cesium copper oxide (CsCu3O2) [No. 164] by r2SCAN -> bulk elastic modulus 21 GPa
RbHf6N7 [P3m1] by r2SCAN -> elongation of the crystal's equilibrium form 1, Wulff area fraction of the main facet family 73 %, equilibrium morphology sphericity 0.59